Computed values

the HCHO* → HCO* + H* step on ruthenium(0001) carrying 1.9 preadsorbed 1,3-cyclohexadiene (chd) molecules per nm² (1.59 nm² cell, chd: 1,3-cyclohexadiene) was studied in RPBE//rev-vdW-DF2 (remark: an adsorbed state may be short-lived), where its reverse barrier referenced to the products adsorbed separately equals 0.52 eV.

Within rev-vdW-DF2, Si₃H₈* dissociation to SiH₃SiHSiH₃* and H* on the Co/Si-terminated CoSi(100) surface at a preadsorbed CH₂CHCH₂ coverage of 3.4 nm⁻² (slab area 1.17 × 10⁻¹⁴ cm² per cell) (remark: this method missed its lab check on clean surfaces' barriers; the layer rearranges into a higher form than its reference, and a lower one may exist) is found to have a reverse barrier referenced to the products adsorbed separately of 0.28 eV and an apparent activation barrier, referenced to the gas-phase reactant of -1.23 eV.